First-principles data

SnGeSi2Se8 in C2, neutral Sn vacancy, 48-atom cell | r2SCAN+D3(BJ)-ATM | calculated occupied-unoccupied gap 0.660 eV
Ga3AsSb2 in Pmm2, neutral As interstitial, 24-atom cell | DFT-PBEsol | calculated occupied-unoccupied gap 0.000 eV
Zr2TiPd2Ni2As4 in P1, #1, selenium on the arsenic site (Se_{As}) (7-fold site), substituted fraction x = 1/12 | DFT (r2SCAN) | calculated occupied-unoccupied gap 0.000 eV
epsilon-FeSi in P213, #198, bismuth on the silicon site (Bi_{Si}), substituted fraction x = 1/16 | DFT (r2SCAN) (remark: doubtful: the moment doesn't fit the electron count, so bands are partly filled on this k-mesh) | calculated occupied-unoccupied gap 0.000 eV